Simulation summary

[GW (G0W0@PBE)] AlGa2InP4 in Pm, #6: computed min. direct gap = 1.843 eV
[GLLB-SC] MoSe2, isolated sheet: computed min. direct gap = 1.990 eV
[GGA-PBEsol] ordered In0.5Al0.5N in R3m, #160, uniaxially strained by +0.8% along [0001]: computed min. direct gap = 0.380 eV; vs experiment: In0.5Al0.5N (alloy, wurtzite, P63mc): optical gap 2.56 eV (film, sputtered on sapphire, degenerate n-type 10^20-10^21 cm-3, Burstein-Moss shifted)
[PBE0@PBE] 4H-SiC, at 5 gigapascals: computed min. direct gap = 5.083 eV; vs experiment: SiC (3C, F-43m) at ambient pressure: smallest direct gap 6.0 eV (298 K)